Task: estimate the r²SCAN+rVV10 shifted to the HSE06 gap result for Ag₂GeTe₂Se (space group Cmc2₁, no. 36).
Answer: refractive index at 589 nm (along a) 3.07, refractive index at 589 nm (along b) 2.92 and refractive index at 589 nm (along c) 3.60

Task: estimate the r²SCAN+U+rVV10 shifted to the HSE06 gap result for FeScO₂Br₂ (space group Pmm2, no. 25).
Answer: refractive index at 589 nm (along a) 2.38, refractive index at 589 nm (along b) 2.08 and refractive index at 589 nm (along c) 2.20